HISS run on O vacancy near the interface of amorphous Al₂O₃ on bixbyite In₂O₃(001), interface 2, 7.2 Å deep in bixbyite In₂O₃, In coordination 4 (remark: one site in one model; shallow levels aren't counted) finished: charge state of lowest formation energy with E_F at the VBM of In₂O₃ in the bixbyite structure = 2 e, most stable charge state for E_F at the bixbyite In₂O₃ CBM = 0.00 e